Simulation summary

Task: estimate the r²SCAN+rVV10 result for a sheet of WMoSe4 (Pmma) (1 layer).
Answer: E_vac − E_VBM 5.42 eV

Task: estimate the PBE+D2 result for Mg2Cd2S2TeSe (Pm).
Answer: calculated electronic band gap 0.94 eV